[DFT-r2SCAN] Ta4Fe3Co3Si2 in P-6m2: net magnetic moment μ = 0.46 Bohr magnetons per atom
[DFT-r2SCAN] orthorhombic Nb2LiO5 in Cmcm: net magnetic moment μ = 0.00 Bohr magnetons per atom
[r2SCAN+U] monoclinic Fe3MnF10 in C2/m: net magnetic moment μ = 0.00 Bohr magnetons per atom
[r2SCAN+rVV10] tetragonal MoCo2BiO4NF2 in I4mm: net magnetic moment μ = 0.00 Bohr magnetons per atom
[r2SCAN+rVV10] trigonal RhSiSe3Cl in P3m1: net magnetic moment μ = 0.00 Bohr magnetons per atom
[r2SCAN+rVV10] K4FeTe3 in P213: net magnetic moment μ = 0.00 Bohr magnetons per atom
[r2SCAN+rVV10] monoclinic PdCuTe3 in P2_1/m: net magnetic moment μ = 0.00 Bohr magnetons per atom
[r2SCAN+U+rVV10] FeSeF7 in R-3m: net magnetic moment μ = 0.00 Bohr magnetons per atom